Computed values

At the DFT-r2SCAN level, Ba2CdWO6 [C2/m, no. 12] shows a theoretical band gap of 3.6 eV.
At the DFT-r2SCAN level, Sr2PtN2 [I4/mmm, no. 139] shows a theoretical band gap of 0.3 eV.